DFT results

La2ScTe2S2 (I4/mmm), (100) surface, 11.9 Å film / MACE-MPA-0 (machine-learned potential) / specific surface energy: 0.42 J m⁻²
Sr2CaIr (Pnma), (010) surface, 4.8 Å film / vdW-DF3-opt1 (remark: doubtful: it includes the strain energy of another functional's geometry) / specific surface energy: 0.57 J m⁻²
Sc5Al3 (P4/mmm), (110) surface, 4.4 Å film / DFT (LDA) (remark: doubtful: it includes the strain energy of another functional's geometry) / specific surface energy: 1.54 J m⁻²
Sc2AuGa3 (P3m1), (11-20) surface, 10.8 Å film / PET-OMAD-S (machine-learned potential) / specific surface energy: 1.40 J m⁻²
Ti5In4Al (P4/mmm), (101) surface, 8.7 Å film / SevenNet-l3i5 (machine-learned potential) / specific surface energy: 1.22 J m⁻²
Nb5Mo4Al (P4/mmm), (110) surface, 6.9 Å film / hybrid DFT (HSE06) (remark: doubtful: it includes the strain energy of another functional's geometry) / specific surface energy: 2.78 J m⁻²
2H-silver aluminate, (10-10) surface, 7.5 Å film / DFT-PBEsol / specific surface energy: 1.01 J m⁻²
TaPdZn2 (P4/mmm), (110) surface, 8.1 Å film / r²SCAN+SOC / specific surface energy: 1.85 J m⁻²
YRu2GeSi (I4mm), (100) surface, 8.3 Å film / DFT (r2SCAN) / specific surface energy: 2.25 J m⁻²
Ba6Sr8Ca (R-3), (10-11) surface, 8.6 Å film / PET-OMAD-S (machine-learned potential) / specific surface energy: 0.27 J m⁻²
BaCoSi (P4/nmm), (100) surface, 9.7 Å film / DFT-PBEsol / specific surface energy: 0.97 J m⁻²
Sr2CeO4 (Pbam), (010) surface, 10.3 Å film / PET-OMat-S (machine-learned potential) / specific surface energy: 0.78 J m⁻²